Calculated properties

Crystal; Space group; System; Method; Remark; Defect formation enthalpy ΔH_f [eV]
GaAl6N3P4; R3m; neutral antisite Ga on the Al sublattice (GaAl) (site 5 of 6), 42-atom cell, from the pure elements; SCAN; doubtful: it includes the strain energy of another functional's geometry; 0.6